1. cubic SrCa3Po4 (space group Pm-3m, #221): PET-MAD-S 1.6 (machine-learned potential) polycrystalline longitudinal elastic wave velocity vl 3.379 km/s, aggregate shear-wave velocity VS 1.996 km/s, Debye temperature derived from elastic moduli 199.7 K